DFT results

crystal	system	functional	remark	result
interstitial N in the subsurface of Si-terminated tetragonal WSi₂(112)	least strongly bound atom of the N adlayer (4.8 nm⁻², 4 per cell), lowest-energy site at a depth of 2.15 to 4.3 Å, other adatoms remaining on the surface	rev-vdW-DF2	this method missed its lab check on pure metals	energy referenced to nitrogen adsorbed on the surface 2.90 eV
amorphous Ga-Zn oxide (Ga:Zn = 1:2)	O atom (neighbours Ga at 1.92 Å (which has 5 O), Zn at 1.93 Å (4 O), Zn at 1.95 Å (4 O), Zn at 2.39 Å (5 O)), defect-free, quenched sample 1, 1 eV broadening, energy scale calibrated to ZnO's measured peak	r2SCAN with a full core hole	such values missed their lab check; a learned potential made the glass	O K-edge absorption onset at a cross section of 0.25 Mb 532.40 eV; centroid energy of the O K-edge absorption spectrum between 528 and 548 eV 538.69 eV; 1st peak energy in O K-XANES (of 2 peaks) 534.1 eV; energy of the 2nd of 2 maxima in the oxygen K-edge X-ray absorption spectrum 545.5 eV